Calculated properties

Calculations on AlNbO6Sr2 (I4/m, No. 87) with MACE-MPA-0 (machine-learned potential) yield a volume of 12.2 Å³ per atom.

With HSE06, we obtain for Cu2Pd (C2/m, No. 12) (under 4 GPa) a volume of 12.7 Å³ per atom.